Simulation summary

Crystal & Functional & Remark & Result \\
\hline
the reaction HCOO* → HCO* + O* on Cu(111) & rev-vdW-DF2 & this method missed its lab check & activation barrier from the adsorbed reactant 1.98 eV \\
HCOOH(a) → HCO(a) + OH(a) on the molybdenum (111) surface & r2SCAN+rVV10//rev-vdW-DF2 & the same calculation in rev-vdW-DF2 missed its lab check & activation barrier from the adsorbed reactant 0.14 eV; energy of the transition state relative to the gas-phase reactant -1.84 eV \\